{"compound": "AlGa2InSe6", "space_group": "R3, #146", "system": "neutral Ga-site vacancy (site 2 of 2), 30-site supercell, all Δμ = 0 relative to the elemental phases", "method": "GGA-PBEsol", "energy of formation [eV]": 3.50}
{"compound": "N3Sc2Y", "space_group": "P2/m, #10", "system": "neutral N-site vacancy (site 2 of 4), 24-site supercell, all Δμ = 0 relative to the elemental phases", "method": "PW91", "remark": "doubtful: it includes the strain energy of another functional's geometry", "energy of formation [eV]": 3.69}
{"compound": "Al2NP", "space_group": "R3m, #160", "system": "neutral Al-site vacancy (4-fold site), 28-site supercell, all Δμ = 0 relative to the elemental phases", "method": "LDA", "energy of formation [eV]": 1.70}
{"compound": "Nb2CN", "space_group": "P-3m1", "system": "neutral B interstitial, 48-atom cell, from the pure elements", "method": "PET-OMAD-S (machine-learned potential)", "energy of formation [eV]": 2.20}